First-principles data

crystal; space group; theory; result
CoLuC2; No. 38; r2SCAN; "C 2p orbital occupancy per atom 3.3; occupied C 2p band centre relative to E_F -5.37 eV"
Cd2SeO3F2; No. 62; r2SCAN; m_e* 1.40 m₀